Within HSE, a neutral Al-on-Zn antisite (9-fold site) in Zn13Al2 (R-3m) (30-atom cell) is found to have an average DOS within approximately ±0.4 eV of the Fermi level of 0.224 states/eV per atom.

Within HISS+SOC, hexagonal CsZnAs (P-6m2, #187) is found to have a calculated minimum direct band gap of 1.271 eV.

Within r²SCAN, Zn replacing Ti (Zn$_{\mathrm{Ti}}$) in tetragonal Ti$_{2}$C (I4$_{1}$/amd, #141) (sublattice concentration 1/16) is found to have a ΔE$_{sub}$ of 2.44 eV.

A neutral vacancy on the vanadium sublattice (v$_{\mathrm{V}}$) in rhombohedral VB$_{3}$ (R-3m, #166) (32-atom supercell) was studied in GGA-PBEsol, where its average DOS within approximately ±0.4 eV of the Fermi level equals 0.290 states/eV per atom.

Na replacing Li (Na$_{\mathrm{Li}}$) (site 2 of 3) in rhombohedral Li$_{7}$TaO$_{6}$ (R3, #146) (sublattice concentration 1/14) was studied in vdW-DF3-opt1 (remark: doubtful: it includes the strain energy of another functional's geometry), where its ΔE$_{sub}$ equals 1.42 eV.

hexagonal Nb$_{2}$CSi (11-20) (P6$_{3}$/mmc, #194) (film thickness 4.8 Å) was studied in rev-vdW-DF2, where its vacuum work function equals 4.31 eV.

cubic BaSr (001) (Fd-3m, #227) (film thickness 9.6 Å) was studied in GGA-PBEsol (remark: doubtful), where its average DOS within approximately ±0.2 eV of the Fermi level equals 1.461 states/eV per atom.

Within GGA-PBEsol, monoclinic Y$_{2}$Al$_{3}$S$_{6}$ (C2, #5) is found to have an average DOS within approximately ±0.4 eV of the Fermi level of 0.334 states/eV per atom.